With DFT (r2SCAN), we obtain for Mn2Ir [No. 139] a bulk modulus of 136 GPa.